Calculated properties

Task: estimate the r2SCAN result for SnMg7 (space group P-6m2).
Answer: volume 22.6 Å³/atom

Task: estimate the HSE06 result for AlAg2 (space group Cmcm).
Answer: volume 16.7 Å³/atom

Q: What does LDA give for Ge5SSe3Te (space group R3m) (under biaxial strain of -1% in the (0001) plane) (remark: doubtful: it relaxed to a cell whose proportions differ from the given one's by over 8%)?
A: The volume is 22.0 Å³/atom.

Task: estimate the LDA result for HgCd2S2Se (space group P1).
Answer: volume 20.8 Å³/atom

Task: estimate the r²SCAN+SOC result for Sn8CSi (space group I-4).
Answer: volume 28.8 Å³/atom

Task: estimate the LDA result for GaPtGe (space group F-43m).
Answer: volume 17.2 Å³/atom

Q: What does PBEsol give for Hf4CN3 (space group Pmmm)?
A: The volume is 11.5 Å³/atom.

Task: estimate the PBEsol result for Mo4Cr (space group R-3m).
Answer: volume 14.6 Å³/atom

Task: estimate the r2SCAN result for LaCuIn3 (space group Fmm2).
Answer: volume 23.9 Å³/atom

Task: estimate the PET-OMat-S (machine-learned potential) result for Cs2Se (space group Fdd2).
Answer: volume 50.8 Å³/atom

Q: What does PBEsol give for Sn2PtNi (space group P-3m1)?
A: The volume is 18.4 Å³/atom.

Q: What does MACE-MPA-0 (machine-learned potential) give for CuPdHfSi2 (space group I-4m2)?
A: The volume is 14.8 Å³/atom.